crystal; case; functional; remark; core-level Ti 2p3/2 binding energy (from the vacuum level of the adsorbate-free surface, calibrated to one measured line) [eV]
chlorinated rutile TiO2(110), with 2.6 terminal Cl and 2.6 bridging Cl per nm²; "surface Ti atom (bonded to 5 O, and to O of the adsorbate; 2.7 Å below the adsorbate-free surface's top heavy atom; one of 2 alike) beside intact adsorbed RuO4, coverage 0.87 per nm²"; r2SCAN ΔSCF on r2SCAN+rVV10 geometries; "its lab check passed, but had no case like this; its calibration, in a metal, may not carry over; less sure, as electrons probably drifted into a level that the hole pulls down; less sure for a transition metal in a compound"; 464.19